Computed values

[r2SCAN meta-GGA] Zr₃Rh₂Sn₃ (space group No. 189): interband ε2 (0.5 eV) = 45, interband ε2 (0.75 eV) = 49, interband ε2 (1 eV) = 63, interband ε2 (1.25 eV) = 41, interband ε2 (1.5 eV) = 30, interband ε2 (2 eV) = 19
[r2SCAN meta-GGA] TlAgMoO₅ (space group No. 15): calculated least direct gap = 1.50 eV, calculated band gap with spin-orbit coupling = 1.35 eV
[r2SCAN meta-GGA] CoPtGa₂ (space group No. 123): absorption of a small sphere in water (400 to 700 nm) = 17 μm²/μm³, absorption of a small sphere in water (700 to 1350 nm) = 8.0 μm²/μm³
[r2SCAN meta-GGA] NbPd₅P (space group No. 123): plasma frequency = 2.77 eV, rms Fermi velocity = 2.53 ×10⁵ m/s, resistivity times mean free path = 17.8 ×10⁻¹⁶ Ω m², lowest plasma frequency = 2.14 eV, highest plasma frequency = 3.04 eV, resistivity times mean free path along best axis = 14.3 ×10⁻¹⁶ Ω m²